DFT results

At the DFT-r2SCAN level, Sr3Au2Te2 (R-3m) shows a volume of 32.6 Å³ per atom.
According to DFT-r2SCAN, PbHg2Pd9 (I4mm, no. 107) has a share of sunlight that a flat surface absorbs of 35 %, a plasmonic quality −ε1/ε2 at 633 nm of 0.48, a reflectance at 633 nm of 64 % and a transmittance of daylight through a film 10 nm thick of 26 %.